1. SiO2(101) (α-cristobalite, 4.9 single silanols/nm²), band of the O-H stretch of weakly hydrogen-bonded OH bonded to Si (the lower in wavenumber of 2 such; one mode per cell) at the reacting site after the step O-Hf(C5H5)(OH)2* + H2O → O-Hf(OH)3* + CpH (earlier: HfCp(NMe2)3 binds at O-H and loses NMe2 as HNMe2, then H2O replaces the grafted group's NMe2 with OH, releasing HNMe2 (twice)), 1.6 nm² per periodic cell: rev-vdW-DF2 (remark: such values missed their lab check in r2SCAN+rVV10; the product may have lower forms) harmonic wavenumber 3564 cm-1